First-principles data

PbSnSe2 (P4/nmm), (100) surface, 8.7 Å film by SevenNet-0 (machine-learned potential) => surface energy γ 0.18 J/m^2